Simulation summary

1. hydroxylated hexagonal La2O3(0001), with 10.0 OH per nm², band of the bend of OH bonded to three La (mixed with the Hf-O stretch of O bonded to Hf and three La; skeletal bend at La bonded to eight O; the 2nd highest in wavenumber of 3 such; one mode per cell) at the reacting site after the step O-HfCl3* + H2O → O-HfCl2(OH)* + HCl (earlier: HfCl4 binds at O-H and loses Cl as HCl), 1.2 nm² cell: PBEsol (remark: not checked against measurements; one of several forms of this termination; the product may have lower forms; less sure, as it couples to atoms that were held; rough, from few k-points) infrared intensity per cell, sum of the two in-plane polarizations 240 km/mol
2. Si(111), with one CH3 on each top Si atom, band of the symmetric C-H stretch of CH3 bonded to Si (9 modes per cell), 1.2 nm² cell: rev-vdW-DF2 (remark: not checked against measurements) IR intensity per cell with the field normal to the surface 26 km/mol
3. SiO2(101) (α-cristobalite, 4.9 single silanols/nm²), band of the Si-O stretch of OH bonded to Si (mixed with the motion of the slab's own bonds; 5 modes per cell) at the reacting site after the step O-HfCl3* + Me2NNH2 → O-HfCl2(NHNMe2)* + HCl (earlier: HfCl4 binds at O-H and loses Cl as HCl), cell area 1.6 nm²: PBEsol (remark: not checked against measurements; the product may have lower forms; rough, from few k-points) infrared intensity per cell, sum of the two in-plane polarizations 260 km/mol
4. pristine Mo(110) slab, band of the C-H stretch of CH3 bonded to N (the higher in wavenumber of 2 such; 2 modes per cell) at the reacting site after the step SiMe3(NMe2) → SiMe3* + NMe2*, cell area 1.1 nm²: PBEsol (remark: not checked against measurements; the product may have lower forms) IR intensity per cell with the field normal to the surface 43 km/mol